PET-OMat-S (machine-learned potential) gives Nb2MnRu (Fm-3m) a formation energy of -0.1 eV/atom.
vdW-DF3-opt2 gives Sr2SnPbBr8 (C2/m) (remark: doubtful: it includes the strain energy of another functional's geometry) a formation energy of -1.7 eV/atom.
PBEsol gives Ta4CoSi (I422) a formation energy of -0.5 eV/atom.
BEEF-vdW gives Cu2CdSiO4 (C2/m) a formation energy of -1.3 eV/atom.